Simulation summary

Crystal & Space group & Theory & Result & experiment \\
\hline
BaAl2Si2 & Cmcm & DFT (r2SCAN) & heat of formation -0.30 eV atom⁻¹ & - \\
Cs3Pu4Br12 & Immm & hybrid DFT (HSE06) & calculated Eg (one spin channel) 5.81 eV & - \\
TaW3 & Cm & DFT (r2SCAN) & bare plasma frequency ωpl 5.91 eV; √⟨v_F²⟩ 7.84 ×10⁵ m/s; product of resistivity and mean free path 12.6 ×10⁻¹⁶ Ω m²; smallest intraband plasma frequency 5.83 eV; largest intraband plasma frequency 6.04 eV; best-axis ρλ 12.1 ×10⁻¹⁶ Ω m² & - \\
HfCrSi & P-62m & DFT (r2SCAN) & density of states at the Fermi level 0.33 per eV per atom & - \\
Sr3Al2VO9 & P-3m1 & DFT (r2SCAN) & V/N 11.0 Å3/atom & - \\
hexagonal barium cobaltate & - & r2SCAN+U & formation energy relative to the convex hull 0.0 meV/atom; ρ 6.13 g/cm3 & density 6.1 g/cm³ (BaNiO3 type) \\
NaCuPO4 & P212121 & r2SCAN+U & average net Bader charge per Na atom 0.90 e; average net Bader charge per Cu atom 1.29 e; average net Bader charge per P atom 3.86 e; average net Bader charge per O atom -1.51 e & - \\
La3FeAlS7 & P6_3 & DFT (r2SCAN) & electric field gradient Vzz at Al -0.40 ×10²¹ V/m²; aluminum electric field gradient (EFG) asymmetry parameter 0.20; magnitude of e²qQ/h at the Al site 1.43 MHz; max. NQR freq. (Al) 0.425 MHz & - \\
AlSb2Se2Cl4 & P-1 & r2SCAN+rVV10 & K0 14 GPa & - \\
Ag3Pt3Te8 & R-3m & r2SCAN+rVV10 & average net Bader charge per Ag atom 0.09 e; average net Bader charge per Pt atom -0.36 e; average net Bader charge per Te atom 0.10 e & - \\
Zr2Rh & I4/mcm & DFT (r2SCAN) & Zr 4d orbital occupancy per atom 3.0; centroid of the occupied Zr 4d PDOS (EF = 0) -1.74 eV; Rh 4d orbital occupancy per atom 8.3; centroid of the occupied Rh 4d PDOS (EF = 0) -3.14 eV & - \\
Ca2GaBiP & P21/m & r2SCAN+rVV10 & Im ε_inter at ħω = 0.5 eV 3.2; Im ε_inter at ħω = 0.75 eV 2.9; Im ε_inter at ħω = 1 eV 4.4; Im ε_inter at ħω = 1.25 eV 6.2; Im ε_inter at ħω = 1.5 eV 9.3; Im ε_inter at ħω = 2 eV 10 & - \\
KBiNiBr6 & P312 & hybrid DFT (HSE06) & calculated smallest valence-to-conduction band separation at the same k-point 3.49 eV; calculated band-gap energy (incl. SOC) 3.29 eV & - \\
PrRu2B2 & Fddd & DFT (r2SCAN) & magnitude of e²qQ/h at the B site 1.08 MHz; max. NQR freq. (B) 0.587 MHz & - \\
BaBi2Al2O7 & R32 & r2SCAN with spin–orbit coupling & valence-band spin splitting Δv 0.00 meV; spin splitting ΔCB 44 meV & - \\
Zr4Nb2Al3C3 & C2/c & DFT (r2SCAN) & bare plasma frequency ωpl 2.60 eV; √⟨v_F²⟩ 3.56 ×10⁵ m/s; product of resistivity and mean free path 28.1 ×10⁻¹⁶ Ω m²; smallest intraband plasma frequency 2.30 eV; largest intraband plasma frequency 2.76 eV; best-axis ρλ 26.7 ×10⁻¹⁶ Ω m² & - \\